First-principles data

TaAgZn2 (space group P4mm) was studied in DFT-PBEsol, where its C13 equals 111.1 GPa, its C33 equals 164.4 GPa, its C44 equals 92.62 GPa, its intraband plasma frequency ωp (isotropic average) equals 5.409 eV, its Drude ħω_p (ab-plane component) equals 5.883 eV and its bare c-axis plasma frequency ωp,c equals 4.306 eV.

Within DFT-r2SCAN, Co10SiGe (space group Imm2) is found to have a volume per atom of 10.9 Å3/atom.

Within DFT-PBEsol, SnY₂CaO₆ (space group R3, No. 146) is found to have a calculated bandgap of 3.54 eV.

AlInAg₂S₂Se₂ (space group P1, No. 1) was studied in optPBE-vdW, where its ΔHf equals -0.62 eV per atom.

NaHClBr (space group Cm, No. 8) was studied in HISS+SOC, where its calculated lowest direct bandgap equals 6.275 eV.

Ir₇Ru (space group Fm3̄m, No. 225) was studied in GFN1-xTB (tight binding), where its incompressibility equals 211 GPa.

BrI (space group Cmcm) was studied in DFT (LDA), where its volume per atom equals 32.6 Å3/atom.

Cs₂Sr₂PBi (space group P4mm, No. 99) was studied in PET-OMat-S (machine-learned potential), where its volume per atom equals 45.5 Å3/atom.

NiSnO3 (space group R3c) was studied in DFT-PBEsol (remark: not the ground state), where its C44 equals 91.88 GPa, its maximum spin magnetic moment on a single atom equals 1.562 μB, its Poisson's ratio (Voigt–Reuss–Hill average) equals 0.312, its vL (polycrystal) equals 6.559 km s⁻¹, its transverse sound velocity vt of the polycrystalline aggregate equals 3.428 km s⁻¹ and its ΘD (elastic) equals 514.6 K.

Within PBEsol+SOC, TaVPt6 (space group Cmmm) is found to have an electronic density of states near the Fermi level (within about 0.4 eV) of 0.726 states/eV per atom, a maximum spin magnetic moment on a single atom of 0.742 μB and a maximum absolute local orbital moment of 0.052 μB.

Within PET-OMat-S (machine-learned potential), Ni₂PdCo (space group R3m, No. 160) (-1.2% biaxial strain in the (0001) plane) is found to have a ΔE vs. the undeformed cell of 4.264 meV per atom and a mean in-plane stress (negative in compression) of -4.818 GPa.

Within DFT-r2SCAN, GaIr₂W (space group P4/mmm, No. 123) is found to have a 300 K lattice-scattering resistivity in the basal plane of 10.60 micro-ohm cm, a c-axis ρe-ph at 300 K of 8.095 micro-ohm cm, an electron-phonon coupling strength λ of 0.517 and a mean free path of electrons at 300 K of 17.07 nm.

Experimentally, unstrained TiZnO3 (R-3) has a density of 5.16 g/cm³. Within DFT-r2SCAN, TiZnO₃ (space group P1̄, No. 2) (-1% biaxial strain in the (001) plane) is found to have a cell parameter a of 5.405 Å, a cell parameter along the b axis of 5.438 Å, a unit-cell parameter c of 5.744 Å, a mass density of 3.829 g/cm^3, a mean nearest-neighbour distance of 1.846 Å and a min. O–1NN distance of 1.764 Å.

Within DFT-PBEsol, Al₄PAsSb₂ (space group I4̄, No. 82) is found to have a lowest ω_opt(Γ) (< 0 if imaginary) of 76.11 1/cm.

Rh₂MgCaO₂ (space group Fmmm, No. 69) was studied in AM05, where its volume per atom equals 14.2 Å3/atom.

Within HISS, RhMgN (space group P4₂/mmc, No. 131) is found to have an electronic density of states near the Fermi level (within about 0.4 eV) of 0.264 states/eV per atom.

Within DFT-HSE06, Zn₃AsCl₃ (space group Pm, No. 6) is found to have a calculated bandgap of 2.13 eV.

Within SevenNet-l3i5 (machine-learned potential), NiNbTi (space group Fmmm, No. 69) is found to have a lowest ω_opt(Γ) (< 0 if imaginary) of 94.79 1/cm.

Within PET-OMat-S (machine-learned potential), Sm3CoSn (space group Pm-3m) (remark: without LO-TO splitting) is found to have a highest-frequency Γ mode without LO–TO splitting of 158 1/cm.

Within PET-OMAD-S (machine-learned potential), Ag₃Na₂KSbP (space group R3m, No. 160) is found to have a lowest ω_opt(Γ) (< 0 if imaginary) of 54.61 1/cm.

Ta4GaInC2 (space group P-6m2) was studied in DFT-PBEsol, where its incompressibility equals 201 GPa.

Ni₃Ba (space group R3̄m, No. 166) was studied in DFT-HSE06, where its ΔHf equals 0.10 eV per atom.

In the lab, CuGaSe2 (I-42d) at ambient pressure shows a band gap of 1.63 eV. chalcopyrite CuGaSe2 (space group I-42d) (at 4 GPa) was studied in DFT-HSE06, where its calculated lowest direct bandgap equals 1.577 eV.

B₂NP (space group P4̄m2, No. 115) was studied in GFN1-xTB (tight binding), where its C13 equals 137.3 GPa, its C33 equals 456.4 GPa, its C44 equals 216.5 GPa, its Poisson's ratio (Voigt–Reuss–Hill average) equals 0.186, its hardness (Vickers, empirical estimate) equals 28.93 GPa and its vL (polycrystal) equals 12.55 km s⁻¹.

LaAuZn2Ga (space group I-4m2) was studied in DFT-HSE06, where its incompressibility equals 79 GPa.

Within DFT-r2SCAN, InLiRb₂Br₂Cl₄ (space group P1̄, No. 2) is found to have a volume per atom of 29.1 Å3/atom.

Sr2PdPtP2 (space group Pc) was studied in r2SCAN+D3(BJ)-ATM, where its ΔHf equals -1.19 eV per atom.

K (space group Im3̄m, No. 229) (+2% biaxial strain in the (001) plane) was studied in MACE-MPA-0 (machine-learned potential), where its ΔE vs. the undeformed cell equals 0.650 meV per atom and its mean in-plane stress (negative in compression) equals 0.060 GPa.

Within DFT-HSE06, Ta₂TiC₂ (space group Immm, No. 71) is found to have an electronic density of states near the Fermi level (within about 0.4 eV) of 0.334 states/eV per atom.

Within DFT-r2SCAN, GaIn₂Ag₃Te₆ (space group C2, No. 5) (remark: doubtful: the gap is so narrow that the bands may be inverted) is found to have a direction-averaged hole mass mh (harmonic mean) of 0.094 m_0.

HfZnS₃ (space group R3̄c, No. 167) was studied in DFT (LDA), where its ΔHf equals -1.34 eV per atom.

NiLaO₃ (space group Imma, No. 74) (+1.5% shear strain between [010] and [001]) was studied in PET-MAD-S 1.6 (machine-learned potential) (remark: without LO-TO splitting), where its highest-frequency Γ mode without LO–TO splitting equals 597 1/cm.